| Crystal | Space group | Method | Result |
|---|---|---|---|
| Fe2CoZnN | P4/mmm | r2SCAN | imaginary dielectric function ε2 (interband only) at 0.5 eV 32; imaginary dielectric function ε2 (interband only) at 0.75 eV 40; imaginary dielectric function ε2 (interband only) at 1 eV 29; imaginary dielectric function ε2 (interband only) at 1.25 eV 24; imaginary dielectric function ε2 (interband only) at 1.5 eV 16; imaginary dielectric function ε2 (interband only) at 2 eV 17 |
| RbI2Br4 | No. 70 | r2SCAN+rVV10 | imaginary dielectric function ε2 (interband only) at 3 eV 0.74; imaginary dielectric function ε2 (interband only) at 5 eV 1.2 |
| Ca2YSn9 | P4/mmm | r2SCAN | imaginary dielectric function ε2 (interband only) at 3 eV 9.2; imaginary dielectric function ε2 (interband only) at 5 eV 5.5 |
| intermetallic Ca2YPt4Ga3 | No. 115 | r2SCAN | imaginary dielectric function ε2 (interband only) at 0.5 eV 58; imaginary dielectric function ε2 (interband only) at 0.75 eV 63; imaginary dielectric function ε2 (interband only) at 1 eV 40; imaginary dielectric function ε2 (interband only) at 1.25 eV 26; imaginary dielectric function ε2 (interband only) at 1.5 eV 25; imaginary dielectric function ε2 (interband only) at 2 eV 12 |
| lanthanum rhodium zinc silicide (LaRhZnSi2) | No. 119 | r2SCAN | imaginary dielectric function ε2 (interband only) at 3 eV 12; imaginary dielectric function ε2 (interband only) at 5 eV 9.7 |
| Sc6PS4 | No. 63 | r2SCAN | imaginary dielectric function ε2 (interband only) at 3 eV 3.8; imaginary dielectric function ε2 (interband only) at 5 eV 6.1 |
| intermetallic Sc6Ru5Pt | No. 65 | r2SCAN | imaginary dielectric function ε2 (interband only) at 0.5 eV 46; imaginary dielectric function ε2 (interband only) at 0.75 eV 18; imaginary dielectric function ε2 (interband only) at 1 eV 11; imaginary dielectric function ε2 (interband only) at 1.25 eV 8.5; imaginary dielectric function ε2 (interband only) at 1.5 eV 9.5; imaginary dielectric function ε2 (interband only) at 2 eV 11 |
| HfZrGe2 | Pmc21 | r2SCAN | imaginary dielectric function ε2 (interband only) at 0.5 eV 73; imaginary dielectric function ε2 (interband only) at 0.75 eV 56; imaginary dielectric function ε2 (interband only) at 1 eV 36; imaginary dielectric function ε2 (interband only) at 1.25 eV 32; imaginary dielectric function ε2 (interband only) at 1.5 eV 25; imaginary dielectric function ε2 (interband only) at 2 eV 19 |
| Hf2Pt2Cu2InAl | No. 115 | r2SCAN | imaginary dielectric function ε2 (interband only) at 0.5 eV 3.9; imaginary dielectric function ε2 (interband only) at 0.75 eV 1.8; imaginary dielectric function ε2 (interband only) at 1 eV 15; imaginary dielectric function ε2 (interband only) at 1.25 eV 41; imaginary dielectric function ε2 (interband only) at 1.5 eV 34; imaginary dielectric function ε2 (interband only) at 2 eV 15 |
| Ba2Rh4BiSb3 | P-4m2 | r2SCAN | imaginary dielectric function ε2 (interband only) at 0.5 eV 49; imaginary dielectric function ε2 (interband only) at 0.75 eV 42; imaginary dielectric function ε2 (interband only) at 1 eV 27; imaginary dielectric function ε2 (interband only) at 1.25 eV 27; imaginary dielectric function ε2 (interband only) at 1.5 eV 13; imaginary dielectric function ε2 (interband only) at 2 eV 11 |
| Ni4AgZn5 | P4/mmm | r2SCAN | imaginary dielectric function ε2 (interband only) at 0.5 eV 41; imaginary dielectric function ε2 (interband only) at 0.75 eV 25; imaginary dielectric function ε2 (interband only) at 1 eV 21; imaginary dielectric function ε2 (interband only) at 1.25 eV 19; imaginary dielectric function ε2 (interband only) at 1.5 eV 18; imaginary dielectric function ε2 (interband only) at 2 eV 11 |
| intermetallic NbRh3 | No. 194 | r2SCAN | imaginary dielectric function ε2 (interband only) at 0.5 eV 52; imaginary dielectric function ε2 (interband only) at 0.75 eV 34; imaginary dielectric function ε2 (interband only) at 1 eV 33; imaginary dielectric function ε2 (interband only) at 1.25 eV 26; imaginary dielectric function ε2 (interband only) at 1.5 eV 28; imaginary dielectric function ε2 (interband only) at 2 eV 34 |
| V2CoIr2CuAl2 | No. 115 | r2SCAN | imaginary dielectric function ε2 (interband only) at 3 eV 22; imaginary dielectric function ε2 (interband only) at 5 eV 9.6 |
| NdPt3B | P4mm | r2SCAN | imaginary dielectric function ε2 (interband only) at 3 eV 17; imaginary dielectric function ε2 (interband only) at 5 eV 6.9 |
| Pd8PtZn2 | C2/m | r2SCAN | imaginary dielectric function ε2 (interband only) at 3 eV 11; imaginary dielectric function ε2 (interband only) at 5 eV 5.3 |
| Ti4SiAsN2 | No. 187 | r2SCAN | imaginary dielectric function ε2 (interband only) at 3 eV 13; imaginary dielectric function ε2 (interband only) at 5 eV 9.1 |
| scandium platinum arsenide (Sc2PtAs) | No. 38 | r2SCAN | imaginary dielectric function ε2 (interband only) at 3 eV 14; imaginary dielectric function ε2 (interband only) at 5 eV 9.5 |
| intermetallic Ag5Au | No. 65 | r2SCAN | imaginary dielectric function ε2 (interband only) at 0.5 eV 68; imaginary dielectric function ε2 (interband only) at 0.75 eV 14; imaginary dielectric function ε2 (interband only) at 1 eV 5.6; imaginary dielectric function ε2 (interband only) at 1.25 eV 2.8; imaginary dielectric function ε2 (interband only) at 1.5 eV 1.6; imaginary dielectric function ε2 (interband only) at 2 eV 0.67 |
| silver copper selenide (AgCu8Se6) | No. 148 | r2SCAN | imaginary dielectric function ε2 (interband only) at 3 eV 7.9; imaginary dielectric function ε2 (interband only) at 5 eV 6.8 |
| yttrium iridium silicide (Y3Ir7Si4) | No. 12 | r2SCAN | imaginary dielectric function ε2 (interband only) at 0.5 eV 62; imaginary dielectric function ε2 (interband only) at 0.75 eV 43; imaginary dielectric function ε2 (interband only) at 1 eV 34; imaginary dielectric function ε2 (interband only) at 1.25 eV 29; imaginary dielectric function ε2 (interband only) at 1.5 eV 27; imaginary dielectric function ε2 (interband only) at 2 eV 20 |
| intermetallic Mg8NiPt2 | No. 12 | r2SCAN | imaginary dielectric function ε2 (interband only) at 3 eV 6.3; imaginary dielectric function ε2 (interband only) at 5 eV 3.2 |
| LaNiAs | P-6m2 | r2SCAN | imaginary dielectric function ε2 (interband only) at 0.5 eV 6.4; imaginary dielectric function ε2 (interband only) at 0.75 eV 7.3; imaginary dielectric function ε2 (interband only) at 1 eV 29; imaginary dielectric function ε2 (interband only) at 1.25 eV 20; imaginary dielectric function ε2 (interband only) at 1.5 eV 18; imaginary dielectric function ε2 (interband only) at 2 eV 16 |
| intermetallic La3Ag3Au2 | No. 189 | r2SCAN | imaginary dielectric function ε2 (interband only) at 3 eV 7.8; imaginary dielectric function ε2 (interband only) at 5 eV 5.7 |
| intermetallic Mg2Ni3Al | No. 166 | r2SCAN | imaginary dielectric function ε2 (interband only) at 0.5 eV 57; imaginary dielectric function ε2 (interband only) at 0.75 eV 81; imaginary dielectric function ε2 (interband only) at 1 eV 62; imaginary dielectric function ε2 (interband only) at 1.25 eV 39; imaginary dielectric function ε2 (interband only) at 1.5 eV 24; imaginary dielectric function ε2 (interband only) at 2 eV 16 |
| intermetallic TiAu4Al | No. 65 | r2SCAN | imaginary dielectric function ε2 (interband only) at 3 eV 20; imaginary dielectric function ε2 (interband only) at 5 eV 9.5 |
| barium palladium antimonide (Ba2Pd5Sb) | No. 107 | r2SCAN | imaginary dielectric function ε2 (interband only) at 0.5 eV 22; imaginary dielectric function ε2 (interband only) at 0.75 eV 14; imaginary dielectric function ε2 (interband only) at 1 eV 7.6; imaginary dielectric function ε2 (interband only) at 1.25 eV 12; imaginary dielectric function ε2 (interband only) at 1.5 eV 24; imaginary dielectric function ε2 (interband only) at 2 eV 16 |
| intermetallic CaLa4Ga5 | No. 123 | r2SCAN | imaginary dielectric function ε2 (interband only) at 0.5 eV 35; imaginary dielectric function ε2 (interband only) at 0.75 eV 31; imaginary dielectric function ε2 (interband only) at 1 eV 39; imaginary dielectric function ε2 (interband only) at 1.25 eV 42; imaginary dielectric function ε2 (interband only) at 1.5 eV 35; imaginary dielectric function ε2 (interband only) at 2 eV 25 |
| Ba2Pd2Zn | C2/c | r2SCAN | imaginary dielectric function ε2 (interband only) at 0.5 eV 53; imaginary dielectric function ε2 (interband only) at 0.75 eV 36; imaginary dielectric function ε2 (interband only) at 1 eV 26; imaginary dielectric function ε2 (interband only) at 1.25 eV 19; imaginary dielectric function ε2 (interband only) at 1.5 eV 18; imaginary dielectric function ε2 (interband only) at 2 eV 12 |
| intermetallic Ca3NiZn | No. 12 | r2SCAN | imaginary dielectric function ε2 (interband only) at 0.5 eV 68; imaginary dielectric function ε2 (interband only) at 0.75 eV 33; imaginary dielectric function ε2 (interband only) at 1 eV 32; imaginary dielectric function ε2 (interband only) at 1.25 eV 26; imaginary dielectric function ε2 (interband only) at 1.5 eV 17; imaginary dielectric function ε2 (interband only) at 2 eV 10 |
| intermetallic Mg6ZnIn5 | No. 10 | r2SCAN | imaginary dielectric function ε2 (interband only) at 3 eV 6.2; imaginary dielectric function ε2 (interband only) at 5 eV 1.2 |
| zirconium sulfide (ZrS) | No. 129 | r2SCAN | imaginary dielectric function ε2 (interband only) at 3 eV 6.6; imaginary dielectric function ε2 (interband only) at 5 eV 5.0 |
| manganese rhodium silicide (Mn3Rh4Si) | No. 139 | r2SCAN | imaginary dielectric function ε2 (interband only) at 3 eV 13; imaginary dielectric function ε2 (interband only) at 5 eV 10 |